zincite (zinc oxide), nitrogen replacing oxygen, +1 charge state with 2 unpaired e⁻ by r2SCAN -> N displacement from the ideal lattice site 0.02 angstrom